Relaxed structures from a DFT study of these cases:
- interstitial N in Al3Zr (Pm-3m)
- interstitial N next to a vacancy of Zr in Al3Zr (Pm-3m)
- interstitial N next to a vacancy of Al in Al3Zr (Pm-3m)

They can include metastable forms and reference structures, such as a clean host or a free molecule. Learned potentials proposed many of the starting structures, and made any amorphous part.

A periodic cell (Al162NZr54), relaxed in r2SCAN:
217
Lattice="12.2604 0 12.2604 0 12.2604 12.2604 0 -12.2604 12.2604" pbc="T T T"
Al 0 -2.007 2.043
N 0 0 2.043
Al 2.007 0 2.043
Al 0 2.007 2.043
Zr 0 -4.074 4.088
Al 2.039 -2.039 4.103
Zr 4.074 0 4.088
Al 2.039 2.039 4.103
Zr 0 4.074 4.088
Zr 0 0 4.277
Al 0 -6.121 6.123
Al 2.041 -4.088 6.138
Al 4.088 -2.041 6.138
Al 6.121 0 6.123
Al 4.088 2.041 6.138
Al 2.041 4.088 6.138
Al 0 6.121 6.123
Al 0 -2.055 6.185
Al 2.055 0 6.185
Al 0 2.055 6.185
Al 2.045 -6.13 8.174
Zr 0 -4.092 8.191
Al 2.05 -2.05 8.204
Al 6.13 -2.045 8.174
Zr 0 0 8.225
Zr 4.092 0 8.191
Al 6.13 2.045 8.174
Al 2.05 2.05 8.204
Zr 0 4.092 8.191
Al 2.045 6.13 8.174
Al 0 -6.14 10.224
Al 4.085 -6.132 10.22
Al 2.046 -4.093 10.226
Al 6.132 -4.085 10.22
Al 0 -2.048 10.237
Al 4.093 -2.046 10.226
Al 2.048 0 10.237
Al 6.14 0 10.224
Al 0 2.048 10.237
Al 4.093 2.046 10.226
Al 2.046 4.093 10.226
Al 6.132 4.085 10.22
Al 0 6.14 10.224
Al 4.085 6.132 10.22
Zr 0 -8.187 12.259
Zr 4.081 -8.179 12.26
Al 2.041 -6.137 12.265
Al 6.13 -6.13 12.267
Zr 0 -4.089 12.267
Zr 4.09 -4.09 12.264
Zr 8.179 -4.081 12.26
Al 2.046 -2.046 12.268
Al 6.137 -2.041 12.265
Zr 0 0 12.274
Zr 4.089 0 12.267
Zr 8.187 0 12.259
Al 2.046 2.046 12.268
Al 6.137 2.041 12.265
Zr 0 4.089 12.267
Zr 4.09 4.09 12.264
Zr 8.179 4.081 12.26
Al 2.041 6.137 12.265
Al 6.13 6.13 12.267
Zr 0 8.187 12.259
Zr 4.081 8.179 12.26
Al 4.066 -10.223 14.304
Al 2.037 -8.194 14.304
Al 6.124 -8.177 14.304
Al 0 -6.14 14.304
Al 4.083 -6.136 14.304
Al 8.177 -6.124 14.304
Al 2.045 -4.093 14.304
Al 6.136 -4.083 14.304
Al 10.223 -4.066 14.304
Al 0 -2.046 14.304
Al 4.093 -2.045 14.304
Al 8.194 -2.037 14.304
Al 2.046 0 14.304
Al 6.14 0 14.304
Al 10.254 0 14.304
Al 0 2.046 14.304
Al 4.093 2.045 14.304
Al 8.194 2.037 14.304
Al 2.045 4.093 14.304
Al 6.136 4.083 14.304
Al 10.223 4.066 14.304
Al 0 6.14 14.304
Al 4.083 6.136 14.304
Al 8.177 6.124 14.304
Al 2.037 8.194 14.304
Al 6.124 8.177 14.304
Al 4.066 10.223 14.304
Al 6.124 -10.219 16.343
Zr 4.081 -8.179 16.347
Zr 8.17 -8.17 16.343
Al 2.041 -6.137 16.343
Al 6.13 -6.13 16.34
Al 10.219 -6.124 16.343
Zr 0 -4.089 16.34
Zr 4.09 -4.09 16.343
Zr 8.179 -4.081 16.347
Al 2.046 -2.046 16.339
Al 6.137 -2.041 16.343
Zr 0 0 16.333
Zr 4.089 0 16.34
Zr 8.187 0 16.348
Al 2.046 2.046 16.339
Al 6.137 2.041 16.343
Zr 0 4.089 16.34
Zr 4.09 4.09 16.343
Zr 8.179 4.081 16.347
Al 2.041 6.137 16.343
Al 6.13 6.13 16.34
Al 10.219 6.124 16.343
Zr 4.081 8.179 16.347
Zr 8.17 8.17 16.343
Al 6.124 10.219 16.343
Al 10.221 -2.039 16.363
Al 10.221 2.039 16.363
Al 8.168 -10.214 18.381
Al 6.128 -8.176 18.388
Al 10.214 -8.168 18.381
Al 4.085 -6.132 18.388
Al 8.176 -6.128 18.388
Al 2.046 -4.093 18.381
Al 6.132 -4.085 18.388
Al 10.219 -4.088 18.398
Al 0 -2.048 18.371
Al 4.093 -2.046 18.381
Al 8.172 -2.041 18.398
Al 2.048 0 18.371
Al 6.14 0 18.383
Al 10.205 0 18.445
Al 0 2.048 18.371
Al 4.093 2.046 18.381
Al 8.172 2.041 18.398
Al 2.046 4.093 18.381
Al 6.132 4.085 18.388
Al 10.219 4.088 18.398
Al 4.085 6.132 18.388
Al 8.176 6.128 18.388
Al 6.128 8.176 18.388
Al 10.214 8.168 18.381
Al 8.168 10.214 18.381
Zr 4.092 -8.168 20.438
Zr 8.168 -8.168 20.43
Al 6.13 -6.13 20.434
Al 10.215 -6.13 20.434
Zr 0 -4.092 20.417
Zr 4.092 -4.092 20.43
Zr 8.168 -4.092 20.438
Al 2.05 -2.05 20.404
Al 6.13 -2.045 20.434
Zr 0 0 20.383
Zr 4.092 0 20.417
Al 6.13 2.045 20.434
Al 2.05 2.05 20.404
Zr 0 4.092 20.417
Zr 4.092 4.092 20.43
Zr 8.168 4.092 20.438
Al 6.13 6.13 20.434
Al 10.215 6.13 20.434
Zr 4.092 8.168 20.438
Zr 8.168 8.168 20.43
Al 10.21 -2.05 20.464
Zr 8.168 0 20.451
Al 10.21 2.05 20.464
Al 0 -2.055 22.423
Al 2.055 0 22.423
Al 0 2.055 22.423
Al 8.172 -10.219 22.47
Al 10.219 -8.172 22.47
Al 8.176 -6.132 22.48
Al 2.041 -4.088 22.47
Al 6.128 -4.085 22.48
Al 10.214 -4.093 22.486
Al 4.088 -2.041 22.47
Al 8.168 -2.046 22.486
Al 6.121 0 22.485
Al 10.213 0 22.497
Al 4.088 2.041 22.47
Al 8.168 2.046 22.486
Al 2.041 4.088 22.47
Al 6.128 4.085 22.48
Al 10.214 4.093 22.486
Al 8.176 6.132 22.48
Al 10.219 8.172 22.47
Al 8.172 10.219 22.47
Zr 0 0 24.33
Al 10.221 -10.221 24.504
Al 10.219 -6.137 24.525
Zr 8.17 -4.09 24.525
Al 2.039 -2.039 24.504
Al 6.124 -2.041 24.525
Al 10.214 -2.046 24.529
Zr 4.074 0 24.519
Zr 8.171 0 24.528
Al 2.039 2.039 24.504
Al 6.124 2.041 24.525
Al 10.214 2.046 24.529
Zr 8.17 4.09 24.525
Al 10.219 6.137 24.525
Al 10.221 10.221 24.504
Al 10.216 -4.093 26.564
Al 8.168 -2.045 26.564
Al 6.12 0 26.564
Al 10.215 0 26.564
Al 8.168 2.045 26.564
Al 10.216 4.093 26.564
Al 10.214 -2.046 28.599
Zr 8.171 0 28.601
Al 10.214 2.046 28.599
Al 10.213 0 30.631
Al 10.21 -2.05 32.664
Zr 8.168 0 32.677
Al 10.21 2.05 32.664
Al 10.205 0 34.683

A periodic cell (Al162NZr53), relaxed in r2SCAN:
216
Lattice="12.2604 0 12.2604 0 12.2604 12.2604 0 -12.2604 12.2604" pbc="T T T"
Al 0 -1.985 1.985
Al 0 1.928 1.954
Al 2.033 -2.038 4.083
Zr 0 -0.001 4.093
Al 2.033 2.026 4.062
Al 0 -6.139 6.14
Al 0 -2.043 6.126
Al 4.085 -2.047 6.13
Al 2.047 0.001 6.13
Al 6.13 0.002 6.13
Al 0 2.045 6.121
Al 4.083 2.044 6.128
Al 2.039 4.082 6.124
Al 0 6.122 6.12
Zr 0 -8.191 8.193
Al 2.038 -6.136 8.176
Zr 0 -4.08 8.176
Al 2.044 -2.04 8.171
Al 6.13 -2.047 8.175
Zr 0 0.004 8.17
Zr 4.088 0.001 8.172
Al 2.043 2.043 8.171
Al 6.133 2.044 8.177
Zr 0 4.082 8.174
Zr 4.085 4.083 8.176
Al 2.042 6.128 8.174
Zr 0 8.17 8.173
Al 2.028 -8.188 10.233
Al 0 -6.104 10.214
Al 4.084 -6.136 10.222
Al 2.047 -4.07 10.214
Al 0 -2.03 10.214
Al 4.09 -2.04 10.216
Al 8.177 -2.038 10.227
Al 2.045 0.006 10.216
Al 6.131 0.001 10.213
Al 0 2.045 10.217
Al 4.089 2.043 10.217
Al 8.199 2.026 10.227
Al 2.043 4.086 10.217
Al 6.136 4.082 10.221
Al 0 6.129 10.213
Al 4.086 6.128 10.218
Al 2.032 8.182 10.228
Al 0 10.276 10.275
N 0 -10.369 12.26
Zr 4.067 -8.191 12.26
Zr 0 -8.042 12.26
Al 2.046 -6.104 12.26
Al 6.12 -6.139 12.26
Zr 4.085 -4.08 12.26
Zr 0 -4.048 12.26
Al 2.046 -2.03 12.26
Al 6.134 -2.043 12.26
Al 10.275 -1.985 12.26
Zr 0 0.012 12.26
Zr 4.091 0.004 12.26
Zr 8.167 -0.001 12.26
Al 10.307 1.928 12.26
Al 2.044 2.045 12.26
Al 6.139 2.045 12.26
Zr 0 4.09 12.26
Zr 4.086 4.082 12.26
Al 2.047 6.129 12.26
Al 6.14 6.122 12.26
Zr 0 8.168 12.26
Zr 4.088 8.17 12.26
Al 1.985 10.276 12.26
Al 2.028 -8.188 14.288
Al 0 -6.104 14.307
Al 4.084 -6.136 14.298
Al 2.047 -4.07 14.307
Al 6.13 -4.091 14.303
Al 0 -2.03 14.306
Al 4.09 -2.04 14.305
Al 8.177 -2.038 14.294
Al 2.045 0.006 14.305
Al 6.131 0.001 14.308
Al 10.24 -0.034 14.281
Al 0 2.045 14.304
Al 4.089 2.043 14.304
Al 8.199 2.026 14.293
Al 2.043 4.086 14.303
Al 6.136 4.082 14.3
Al 0 6.129 14.308
Al 4.086 6.128 14.302
Al 8.176 6.125 14.298
Al 2.032 8.182 14.293
Al 6.13 8.17 14.303
Al 2.021 12.226 14.281
Al 6.128 -10.216 16.344
Zr 0 -8.191 16.327
Zr 4.076 -8.186 16.337
Al 2.038 -6.136 16.345
Al 6.13 -6.135 16.34
Zr 0 -4.08 16.345
Zr 4.088 -4.089 16.348
Zr 8.178 -4.086 16.343
Al 2.044 -2.04 16.35
Al 6.13 -2.047 16.345
Al 10.227 -2.038 16.344
Zr 4.088 0.001 16.349
Al 2.043 2.043 16.349
Al 6.133 2.044 16.344
Al 10.227 2.026 16.322
Zr 0 4.082 16.347
Zr 4.085 4.083 16.345
Zr 8.184 4.074 16.337
Al 2.042 6.128 16.347
Al 6.131 6.126 16.34
Al 10.222 6.125 16.345
Zr 0 8.17 16.348
Zr 4.082 8.174 16.343
Zr 8.173 8.171 16.348
Al 6.13 10.214 16.345
Zr 0 0.004 16.351
Zr 8.17 -0.003 16.351
Zr 4.091 12.257 16.351
Al 8.177 -10.216 18.393
Al 6.13 -8.181 18.391
Al 4.079 -6.135 18.39
Al 8.181 -6.135 18.391
Al 2.042 -4.091 18.391
Al 6.13 -4.087 18.391
Al 10.218 -4.091 18.39
Al 0 -2.043 18.395
Al 4.085 -2.047 18.391
Al 8.175 -2.047 18.39
Al 2.047 0.001 18.391
Al 6.13 0.002 18.391
Al 10.213 0.001 18.39
Al 0 2.045 18.399
Al 4.083 2.044 18.393
Al 8.177 2.044 18.388
Al 2.039 4.082 18.397
Al 6.13 4.079 18.391
Al 10.221 4.082 18.384
Al 4.079 6.126 18.391
Al 8.181 6.126 18.39
Al 2.042 8.17 18.39
Al 6.13 8.173 18.391
Al 10.218 8.17 18.391
Al 8.175 10.214 18.391
Zr 8.184 -8.186 20.444
Al 6.131 -6.135 20.441
Al 10.222 -6.136 20.436
Zr 4.082 -4.086 20.438
Zr 8.173 -4.089 20.433
Al 2.033 -2.038 20.437
Al 6.13 -2.047 20.436
Al 10.216 -2.04 20.431
Zr 0 -0.001 20.428
Zr 4.091 -0.003 20.43
Zr 8.172 0.001 20.433
Al 6.128 2.044 20.438
Al 10.217 2.043 20.432
Zr 4.076 4.074 20.444
Zr 8.176 4.083 20.436
Al 6.13 6.126 20.441
Al 10.218 6.128 20.434
Zr 4.088 8.171 20.433
Zr 8.178 8.174 20.438
Zr 8.17 12.257 20.43
Al 2.033 2.026 20.459
Al 10.233 -8.188 22.493
Al 8.176 -6.136 22.483
Al 6.13 -4.091 22.478
Al 10.214 -4.07 22.474
Al 4.083 -2.038 22.487
Al 8.171 -2.04 22.477
Al 2.021 -0.034 22.5
Al 6.13 0.001 22.474
Al 10.216 0.006 22.476
Al 4.062 2.026 22.488
Al 8.171 2.043 22.477
Al 6.124 4.082 22.481
Al 10.217 4.086 22.478
Al 8.174 6.128 22.479
Al 6.13 8.17 22.478
Al 10.228 8.182 22.489
Al 10.24 12.226 22.5
Al 0 1.928 22.567
Zr 8.193 -8.191 24.521
Al 10.214 -6.104 24.521
Zr 8.176 -4.08 24.521
Al 6.126 -2.043 24.521
Al 10.214 -2.03 24.521
Zr 4.093 -0.001 24.521
Zr 8.17 0.004 24.521
Al 1.954 1.928 24.521
Al 6.121 2.045 24.521
Al 10.217 2.045 24.521
Zr 8.174 4.082 24.521
Al 10.213 6.129 24.521
Zr 8.173 8.17 24.521
Al 10.233 -8.188 26.549
Al 10.214 -4.07 26.568
Al 4.083 -2.038 26.554
Al 8.171 -2.04 26.565
Al 6.13 0.001 26.568
Al 10.216 0.006 26.565
Al 4.062 2.026 26.554
Al 8.171 2.043 26.564
Al 6.124 4.082 26.56
Al 10.217 4.086 26.564
Al 8.174 6.128 26.563
Al 10.228 8.182 26.553
Al 10.216 -2.04 28.61
Zr 8.172 0.001 28.609
Al 10.217 2.043 28.61
Zr 8.176 4.083 28.605
Al 10.218 6.128 28.607
Al 10.213 0.001 30.651
Al 10.221 4.082 30.657
Al 10.227 -2.038 32.698
Al 10.227 2.026 32.719

A periodic cell (Al161NZr54), relaxed in r2SCAN:
216
Lattice="12.2604 0 12.2604 0 12.2604 12.2604 0 -12.2604 12.2604" pbc="T T T"
N 0 -0.165 2.043
Al 1.907 0.127 2.043
Zr 0 -4.085 4.09
Al 2.043 -2.054 4.123
Zr 4.041 0.007 4.067
Al 2.008 2.055 4.124
Zr 0 4.095 4.116
Zr 0 -0.024 4.247
Al 0 -6.126 6.126
Al 2.043 -4.092 6.14
Al 4.087 -2.037 6.134
Al 6.111 0.002 6.117
Al 4.077 2.039 6.132
Al 2.043 4.091 6.142
Al 0 6.126 6.128
Al 0 -2.06 6.184
Al 2.05 -0.002 6.183
Al 0 2.055 6.163
Zr 0 -4.094 8.191
Al 2.049 -2.049 8.203
Al 6.13 -2.043 8.174
Zr 0 0.003 8.217
Zr 4.093 0 8.193
Al 2.049 2.049 8.203
Al 6.13 2.043 8.174
Zr 0 4.09 8.188
Al 2.047 6.131 8.177
Al 0 -6.135 10.219
Al 4.088 -6.132 10.22
Al 2.046 -4.089 10.227
Al 6.133 -4.083 10.22
Al 0 -2.048 10.237
Al 4.095 -2.045 10.228
Al 8.174 -2.037 10.213
Al 2.047 -0.001 10.236
Al 6.15 0.002 10.23
Al 0 2.048 10.236
Al 4.094 2.044 10.227
Al 2.045 4.09 10.225
Al 6.135 4.083 10.221
Al 0 6.135 10.221
Al 4.087 6.131 10.218
Al 2.008 -10.205 12.223
Zr 0 -8.166 12.231
Zr 4.082 -8.175 12.261
Al 2.041 -6.139 12.267
Al 6.128 -6.132 12.265
Zr 0 -4.096 12.272
Zr 4.091 -4.09 12.265
Zr 8.175 -4.087 12.261
Al 2.046 -2.048 12.268
Al 6.146 -2.036 12.268
Zr 0 0 12.273
Zr 4.093 0 12.268
Zr 8.219 0.007 12.28
Al 2.047 2.045 12.268
Al 6.143 2.039 12.265
Zr 0 4.09 12.269
Zr 4.09 4.088 12.263
Al 2.044 6.132 12.261
Al 6.132 6.128 12.265
Zr 0 8.176 12.257
Zr 4.085 8.174 12.261
Al 4.09 -10.204 14.304
Al 2.004 -8.238 14.304
Al 6.126 -8.175 14.304
Al 0 -6.177 14.304
Al 4.075 -6.14 14.304
Al 8.174 -6.129 14.304
Al 2.046 -4.09 14.304
Al 6.137 -4.081 14.304
Al 10.215 -4.077 14.304
Al 0 -2.048 14.304
Al 4.094 -2.044 14.304
Al 8.222 -2.037 14.304
Al 2.047 0 14.304
Al 6.154 -0.001 14.304
Al 10.354 0.127 14.304
Al 0 2.045 14.304
Al 4.096 2.043 14.304
Al 8.17 2.056 14.304
Al 10.256 4.023 14.304
Al 2.046 4.089 14.304
Al 6.134 4.086 14.304
Al 0 6.138 14.304
Al 4.086 6.131 14.304
Al 8.186 6.12 14.304
Al 2.046 8.183 14.304
Al 6.123 8.179 14.304
Al 0 10.182 14.304
Al 4.039 10.223 14.304
Al 6.118 -10.221 16.343
Zr 4.082 -8.175 16.346
Zr 8.17 -8.172 16.345
Al 2.041 -6.139 16.34
Al 6.128 -6.132 16.342
Al 10.217 -6.128 16.346
Zr 0 -4.096 16.336
Zr 4.091 -4.09 16.342
Zr 8.175 -4.087 16.346
Al 2.046 -2.048 16.34
Al 6.146 -2.036 16.34
Zr 0 0 16.334
Zr 4.093 0 16.339
Zr 8.219 0.007 16.328
Al 2.047 2.045 16.339
Al 6.143 2.039 16.343
Zr 0 4.09 16.339
Zr 4.09 4.088 16.345
Zr 8.179 4.085 16.346
Al 2.044 6.132 16.346
Al 6.132 6.128 16.342
Al 10.219 6.121 16.34
Zr 4.085 8.174 16.346
Zr 8.17 8.171 16.342
Al 6.114 10.224 16.34
Al 10.217 -2.054 16.384
Al 10.252 2.055 16.384
Al 8.167 -10.216 18.381
Al 6.126 -8.178 18.387
Al 4.088 -6.132 18.388
Al 8.173 -6.129 18.389
Al 2.046 -4.089 18.381
Al 6.133 -4.083 18.387
Al 10.217 -4.092 18.4
Al 0 -2.048 18.37
Al 4.095 -2.045 18.38
Al 8.174 -2.037 18.395
Al 2.047 -0.001 18.371
Al 6.15 0.002 18.377
Al 10.211 -0.002 18.443
Al 0 2.048 18.371
Al 4.094 2.044 18.381
Al 8.183 2.039 18.392
Al 2.045 4.09 18.382
Al 6.135 4.083 18.387
Al 10.217 4.091 18.402
Al 4.087 6.131 18.389
Al 8.173 6.128 18.388
Al 6.128 8.177 18.387
Al 8.166 10.215 18.38
Zr 4.093 -8.17 20.44
Zr 8.167 -8.17 20.428
Al 6.13 -6.13 20.434
Al 10.214 -6.13 20.431
Zr 0 -4.094 20.416
Zr 4.094 -4.09 20.428
Zr 8.166 -4.09 20.439
Al 2.049 -2.049 20.404
Al 6.13 -2.043 20.434
Zr 0 0.003 20.39
Zr 4.093 0 20.414
Al 2.049 2.049 20.405
Al 6.13 2.043 20.434
Zr 0 4.09 20.419
Zr 4.093 4.091 20.428
Zr 8.167 4.091 20.44
Al 2.047 6.131 20.431
Al 6.13 6.13 20.434
Al 10.214 6.131 20.437
Zr 4.094 8.17 20.439
Zr 8.166 8.17 20.428
Al 10.211 -2.049 20.464
Zr 8.168 0 20.454
Al 10.211 2.049 20.463
Al 0 -2.06 22.424
Al 2.05 -0.002 22.425
Al 0 2.055 22.444
Al 8.183 -10.221 22.476
Al 10.217 -8.169 22.465
Al 8.173 -6.132 22.48
Al 2.043 -4.092 22.468
Al 6.128 -4.083 22.481
Al 10.214 -4.089 22.487
Al 4.087 -2.037 22.473
Al 8.166 -2.045 22.488
Al 6.111 0.002 22.49
Al 10.214 -0.001 22.496
Al 4.077 2.039 22.476
Al 8.167 2.044 22.487
Al 2.043 4.091 22.465
Al 6.126 4.083 22.481
Al 10.215 4.09 22.486
Al 8.173 6.131 22.479
Al 10.217 8.168 22.468
Zr 0 -0.024 24.361
Al 10.252 -10.205 24.483
Zr 8.179 -8.175 24.522
Al 10.219 -6.139 24.527
Zr 8.17 -4.09 24.526
Al 2.043 -2.054 24.484
Al 6.114 -2.036 24.528
Al 10.214 -2.048 24.528
Zr 4.041 0.007 24.54
Zr 8.167 0 24.529
Al 6.118 2.039 24.525
Al 10.214 2.045 24.529
Zr 8.17 4.088 24.523
Al 10.217 6.132 24.522
Al 10.217 10.206 24.484
Al 10.214 -4.09 26.564
Al 8.166 -2.044 26.564
Al 6.107 -0.001 26.564
Al 10.213 0 26.564
Al 8.165 2.043 26.564
Al 10.214 4.089 26.564
Al 10.214 -2.048 28.6
Zr 8.167 0 28.599
Al 10.214 2.045 28.6
Al 10.214 -4.089 30.641
Al 10.214 -0.001 30.632
Al 10.215 4.09 30.643
Al 10.211 -2.049 32.664
Zr 8.168 0 32.675
Al 10.211 2.049 32.665
Al 10.211 -0.002 34.685
